Simulation summary

HfN in Fm-3m, Cl trapped at a vacancy of Hf, Cl next to 6 N and 4 Hf
functional: r²SCAN
vibrational energy ħω of Cl in the fixed host (lowest of three modes): 33 meV
vibrational energy ħω of Cl in the fixed host (middle of three modes): 33 meV
vibrational energy ħω of Cl in the fixed host (highest of three modes): 43 meV